Crystal	Space group	Case	Theory	Remark	Result
zinc-blende InP	F-43m	C on P's site next to Sn on In's site, charge 0, C3v symmetry, local vibrational mode: the 2nd highest of 2, 2-fold degenerate	r²SCAN	-	Δω_harm (¹²C→¹³C at defect C) -18.7 cm⁻¹
wurtzite GaN	P63mc	N on Ga's site, charge +3, Cs symmetry, local vibrational mode: the 6th highest of 6, mostly of atoms other than the defect's N, in a phonon gap	r²SCAN	its lab check passed, but had no case like this	ν_harm(¹⁵N) − ν_harm(¹⁴N) for isotopic substitution of the defect N -0.5 cm⁻¹